First-principles data

When the reaction MoCl5 → MoCl4* + Cl* on Ru(0001)-(1×1)-H with H in fcc sites (1.01 nm² surface unit cell) is calculated with RPBE//r2SCAN+rVV10 (remark: r2SCAN+rVV10 missed its lab check on barriers; crowded by its periodic images; the adsorbed molecule is an ion), the ETS − EIS, with the adsorbed state as initial state (IS) is 0.82 eV. We ran r2SCAN+rVV10 on one In atom on free-standing pristine monolayer 1T-SnS2 (where it lands) (remark: the spin state depends on the k-mesh) and found that its Hirshfeld magnetic moment of In is 0.06 μ_B and its total magnetisation is 1 μ_B. We ran r2SCAN + a Boltzmann size-effect model on Cu2Cd Laves phase (P63/mmc) ((10-11) top surface, current in that plane and perpendicular to [-12-10], single crystal with fully diffuse surfaces) (remark: not checked against measurements; its bulk resistivity comes from a calculation that missed its lab check) and found that its thin-film resistivity at 295 K and 5 nm thickness is 17.8 μΩ cm, its thin-film resistivity at 295 K and 10 nm thickness is 13.0 μΩ cm and its thin-film resistivity at 295 K and 20 nm thickness is 10.4 μΩ cm. We ran PBE0-D3(BJ)/SMD//B3LYP-D4 on the hydrolysis of the B–F bond in [B(OH)2F–F]⁻ by H2O in aqueous solution (3 further explicit waters, in pure water, dissociative path) (remark: this method missed its lab check) and found that its ΔG of the reactant complex vs. separated reactants (25 °C) is 10.6 kJ/mol, its Gibbs energy of the first transition state relative to the separated reactants (B-F breaks, 25 °C) is 55.1 kJ/mol, its free-energy change at 25 °C from the separated reactants to the intermediate with the bond broken and the site left vacant is 18.3 kJ/mol, its Gibbs energy of the B–O bond-forming transition state (TS2) at 25 °C measured from the reactants at infinite separation is 54.1 kJ/mol and its Gibbs energy ΔG of the post-reactive complex relative to the reactants at infinite separation (25 °C) is 29.5 kJ/mol.